DFT results

PBEsol run on Pt2Pb7Sn (Cm) finished: shortest center-to-vertex distance in the Pt coordination polyhedron = 2.746 Å, d_max from Pt to its first coordination shell = 2.946 Å
PBEsol run on Pt2Pd2GeSi3 (Pm, no. 6) finished: shortest center-to-vertex distance in the Pt coordination polyhedron = 2.423 Å, d_max from Pt to its first coordination shell = 2.979 Å
PBE run on TiPt2NiSi4 (Pm, no. 6) finished: shortest center-to-vertex distance in the Pt coordination polyhedron = 2.426 Å, d_max from Pt to its first coordination shell = 2.970 Å
PBE+D3(BJ) run on HfPtSe4 (P2/m, no. 10) finished: shortest center-to-vertex distance in the Pt coordination polyhedron = 2.546 Å, d_max from Pt to its first coordination shell = 2.581 Å
PBE run on Ti3PtSi4 (Pm, no. 6) finished: shortest center-to-vertex distance in the Pt coordination polyhedron = 2.455 Å, d_max from Pt to its first coordination shell = 2.845 Å
r2SCAN+D3(BJ) run on Pt4SSe4Te3 (Cm, no. 8) finished: shortest center-to-vertex distance in the Pt coordination polyhedron = 2.450 Å, d_max from Pt to its first coordination shell = 2.678 Å
PBE run on PtPdCo2Si4 (Pm) finished: shortest center-to-vertex distance in the Pt coordination polyhedron = 2.436 Å, d_max from Pt to its first coordination shell = 2.936 Å
PBE run on Fe3CoPt4 (C2/m, no. 12) finished: shortest center-to-vertex distance in the Pt coordination polyhedron = 2.670 Å, d_max from Pt to its first coordination shell = 2.728 Å
PBE run on Pt5Pd2NiSi8 (Pm, no. 6) finished: shortest center-to-vertex distance in the Pt coordination polyhedron = 2.372 Å, d_max from Pt to its first coordination shell = 2.947 Å
rev-vdW-DF2 run on PtPdSe4 (P21/c) finished: shortest center-to-vertex distance in the Pt coordination polyhedron = 2.458 Å, d_max from Pt to its first coordination shell = 2.468 Å
PBE run on Pt2PdNiSi4 (Pm, no. 6) finished: shortest center-to-vertex distance in the Pt coordination polyhedron = 2.374 Å, d_max from Pt to its first coordination shell = 2.914 Å
PBEsol run on Pd2NiPtGe4 (Pm, no. 6) finished: shortest center-to-vertex distance in the Pt coordination polyhedron = 2.524 Å, d_max from Pt to its first coordination shell = 2.937 Å
PBE+D3(BJ) run on VPt2Se6 (C2/m) finished: shortest center-to-vertex distance in the Pt coordination polyhedron = 2.510 Å, d_max from Pt to its first coordination shell = 2.551 Å
PBEsol run on PdPt2Co3O6 (C2/m, no. 12) finished: shortest center-to-vertex distance in the Pt coordination polyhedron = 1.983 Å, d_max from Pt to its first coordination shell = 1.983 Å
PBE run on Mn5Pt2Pd3 (P2/m, no. 10) finished: shortest center-to-vertex distance in the Pt coordination polyhedron = 2.699 Å, d_max from Pt to its first coordination shell = 2.986 Å
PBE run on TiCo2PtSi4 (Pm, no. 6) finished: shortest center-to-vertex distance in the Pt coordination polyhedron = 2.435 Å, d_max from Pt to its first coordination shell = 2.891 Å
PBEsol run on CoPtNi3Al3 (Pm) finished: shortest center-to-vertex distance in the Pt coordination polyhedron = 2.549 Å, d_max from Pt to its first coordination shell = 2.769 Å
r2SCAN run on Pt8GeSi7 (Pm) finished: shortest center-to-vertex distance in the Pt coordination polyhedron = 2.399 Å, d_max from Pt to its first coordination shell = 2.999 Å
r2SCAN run on Pt4Si3Ge (Pm, no. 6) finished: shortest center-to-vertex distance in the Pt coordination polyhedron = 2.401 Å, d_max from Pt to its first coordination shell = 3.015 Å
PBEsol run on PtPd3Ge4 (Pm, no. 6) finished: shortest center-to-vertex distance in the Pt coordination polyhedron = 2.482 Å, d_max from Pt to its first coordination shell = 2.965 Å
PBEsol run on PtPdTe4 (P2/m, no. 10) finished: shortest center-to-vertex distance in the Pt coordination polyhedron = 2.681 Å, d_max from Pt to its first coordination shell = 2.696 Å
PBEsol run on Pt2GeSi (Pm, no. 6) finished: shortest center-to-vertex distance in the Pt coordination polyhedron = 2.399 Å, d_max from Pt to its first coordination shell = 3.054 Å
r2SCAN+D3(BJ) run on Pt2TeSe3 (P2/m, no. 10) finished: shortest center-to-vertex distance in the Pt coordination polyhedron = 2.507 Å, d_max from Pt to its first coordination shell = 2.650 Å
PBE run on Pt3Cd4 (C2/m) finished: shortest center-to-vertex distance in the Pt coordination polyhedron = 2.720 Å, d_max from Pt to its first coordination shell = 2.866 Å